HgBeTe2 [I-42d] by HSE06 → calculated VBM–CBM gap 1.9 eV